4H-SiC in P63mc, Sc on Si's site next to a vacancy of C, on the hexagonal site of C and the quasi-cubic site of Si, net spin 1 μB at charge 0 and 0 μB at charge -1
functional: DFT-HSE06
remark: the spin is unsure
transition level ε(−1/0) measured from the VBM: 2.03 eV
transition level ε(−1/0) measured down from the CBM: 1.11 eV

indium gallium zinc oxide in P2/m, monoclinic, defect pair of an In vacancy and Sn incorporated on the Ga sublattice (V_{In}–Sn_{Ga}), cation-ordered structure, In site coordinated by 6 O, average distance 2.19 Å, total magnetic moment 2 μB for q = +2 and 1 μB for q = +1
functional: DFT-HSE06
remark: the same atoms are lower as another defect
transition level ε(+1/+2) measured from the VBM: 0.61 eV
transition level ε(+1/+2) measured down from the CBM: 2.41 eV

anatase (titanium(IV) oxide), Sn incorporated on the Ti sublattice (Sn_{Ti}), M_tot = 1 μ_B at q = +1, M_tot = 0 μ_B at q = 0
functional: HISS
remark: the host itself traps this carrier about as well; this method missed its lab check
transition level ε(0/+1) measured from the VBM: 1.15 eV
transition level ε(0/+1) measured down from the CBM: 3.32 eV

β-Ga2O3 in C2/m, C on O's site next to interstitial Ga, in its lowest form at each charge
functional: DFT-HSE06
remark: its two charges lie on unlike sites or axes; not checked against measurements
transition level ε(+1/+3) measured from the VBM: 1.98 eV
pressure coefficient of the (+3/+1) charge transition level with respect to the valence band edge: 1 meV/GPa
pressure coefficient of EC − ε(+3/+1): 46 meV/GPa